DFT results

Compound & System & Functional & Remark & Result \\
\hline
freestanding HfO2 membrane with (011) faces and 8 cation layers, derived from the monoclinic P21/c polymorph & surface excess of 1 O per 37 Å² on each side, as peroxo species & r2SCAN+rVV10 & not checked against measurements & interlayer spacing between cation layers 1 and 2 (numbered from the surface, averaged over both faces) 1.325 Å; interlayer spacing between cation layers 2 and 3 (numbered from the surface, averaged over both faces) 2.222 Å; interlayer spacing between cation layers 3 and 4 (numbered from the surface, averaged over both faces) 1.499 Å; interlayer spacing between cation layers 4 and 5 (numbered from the surface, averaged over both faces) 2.156 Å \\
vacuum-separated ZrO2 (111) slab containing 3 cation planes and constructed from the non-centrosymmetric orthorhombic structure (space group Pca2_1) & bulk P along [001], 4 surface oxygen per face per 46 Å² cell replaced, each by 2 fluorine atoms & r2SCAN+rVV10 & not checked against measurements; it may have no barrier to the lower form; only metastable & interlayer spacing between cation layers 1 and 2 (numbered from the positively polarized surface) 3.200 Å; interlayer spacing between cation layers 2 and 3 (numbered from the positively polarized surface) 3.102 Å \\
(0001)-cut slab of B4 (wurtzite, P63mc) ZnO with 3 cationic layers and vacuum on both sides & 2×2 surface unit cell (36 Å²) with 2 each of OH⁻ and H⁺ adsorbed on the positive and negative sides, respectively & r2SCAN+rVV10 & not checked against measurements & interlayer spacing between cation layers 1 and 2 (numbered from the positively polarized surface) 2.621 Å; interlayer spacing between cation layers 2 and 3 (numbered from the positively polarized surface) 2.607 Å \\
a free-standing (110) film of 3 cation layers cut from α-PbO2-type (Pbcn) TiO2 & indexed on a 4.5 × 5.5 × 4.9 Å cell, bare & r2SCAN+rVV10 & not checked against measurements & interlayer spacing between cation layers 1 and 2 (numbered from the surface, averaged over both faces) 3.456 Å \\
freestanding Hf0.5Zr0.5O2 membrane with (010) faces and 3 cation layers, derived from the monoclinic P21/c polymorph & plane-by-plane Hf/Zr ordering, uncovered surfaces & r2SCAN+rVV10 & not checked against measurements; it may have no barrier to the lower form; only metastable & interplanar spacing of cation planes 1 and 2, indexed from the surface with the higher vacuum energy level 2.591 Å; interplanar spacing of cation planes 2 and 3, indexed from the surface with the higher vacuum energy level 2.640 Å \\